Simulation summary

We ran PBEsol on AlAs (F-43m) (under a constant hydrostatic pressure of 4 GPa, in tension along [111], other stresses relaxed, stress and strain counted from the hydrostatic state) (remark: not checked against measurements) and found that its ideal strength in tension (first peak of the true stress vs. strain curve) is 19.3 GPa and its engineering tensile strain at peak stress is 20 %. We ran PBEsol on Hf (hafnium) (P63/mmc) (under [10-10] uniaxial tensile stress) (remark: the same calculation in r2SCAN missed its lab check; in r2SCAN an instability sets in before the peak) and found that its ideal strength in tension (first peak of the true stress vs. strain curve) is 12.8 GPa. When an ordered alloy with C on 1 of 8 Al sites in AlN (aluminum nitride) (P63mc) (wurtzite structure, neutral Al7CN8 supercell, space group Cm, uniaxial tension along [0001], all other stress components relaxed) is calculated with RPBE (remark: not checked against measurements; the cell distorts with no load, and only one orientation of that was followed; earlier instabilities weren't tested), the ideal strength in tension (first peak of the true stress vs. strain curve) is 25.6 GPa, the engineering tensile strain at peak stress is 10.8 % and the solute-induced relative change in the host's ideal strength in tension is -28.0 %. We ran PBEsol on PdSi (palladium monosilicide) (Pnma) (MnP structure with b < a < c, under uniaxial tensile stress in the [100] direction) (remark: the same calculation in r2SCAN missed its lab check; in r2SCAN an instability sets in before the peak) and found that its ideal strength in tension (first peak of the true stress vs. strain curve) is 14.8 GPa. We ran RPBE on La2O3 (P-3m1) (A-type structure, in tension along [2-1-10], other stresses relaxed) (remark: the same calculation in r2SCAN missed its lab check; in r2SCAN an instability sets in before the peak) and found that its ideal strength in tension (first peak of the true stress vs. strain curve) is 11.5 GPa. We ran PBEsol on Sn (tin) (I41/amd) (tI4 β-Sn-type structure, tension along [100] under uniaxial stress) (remark: the same calculation in r2SCAN missed its lab check; so low a stress is rough, and there may be a later peak; the functionals may not fail in the same way; the crystal gives way abruptly) and found that its ideal strength in tension (first peak of the true stress vs. strain curve) is 0.53 GPa. When SrF2 (strontium fluoride) (Fm-3m) (CaF2-type, under uniaxial tensile stress along [100]) is calculated with RPBE (remark: the same calculation in r2SCAN missed its lab check; in r2SCAN an instability sets in before the peak), the ideal strength in tension (first peak of the true stress vs. strain curve) is 26.5 GPa. We ran r2SCAN on a defect-free single crystal of face-centered cubic Ir (T = 0 K, uniaxial strain along the (112) normal, lateral lattice fixed and shear held at zero, smallest cell, slip excluded) (remark: not checked against measurements) and found that its peak normal stress σ_max in an ab initio tensile test is 50.7 GPa. We ran r2SCAN on Y2O3 (yttria) (Ia-3) (bixbyite structure, uniaxial tension along [110], other stresses relaxed) (remark: this method missed its lab check) and found that its ideal strength in tension (first peak of the true stress vs. strain curve) is 19.0 GPa and its normalised ideal strength σid/E is 0.107. We ran RPBE on GaSb (gallium antimonide) (F-43m) (constant hydrostatic P = 8 GPa, tension ∥ [111], other σij relaxed, σ and ε referenced to the state under P alone) (remark: not checked against measurements) and found that its ideal strength in tension (first peak of the true stress vs. strain curve) is 13.9 GPa and its engineering tensile strain at peak stress is 20 %. When InAs (indium(III) arsenide) (F-43m) (under [210] uniaxial tensile stress) is calculated with PBEsol (remark: the same calculation in r2SCAN missed its lab check), the ideal strength in tension (first peak of the true stress vs. strain curve) is 8.82 GPa. We ran r2SCAN on the Σ9 (221) symmetric tilt boundary about [1-10] in fcc Cu, with Te on a Cu site (80-site bicrystal (narrowest width 5.1 Å, GBs 12 Å apart) with one Te per 0.39 nm² of GB, stretched normal to the GB plane at 0 K with the lateral cell vectors frozen) (remark: not checked against measurements; less sure, as a step didn't converge; a rearranged structure's, as it gave way in part first, so it may depend much on the loading steps; usually a few % past an instability) and found that its peak normal stress σ_max in an ab initio tensile test is 10.4 GPa.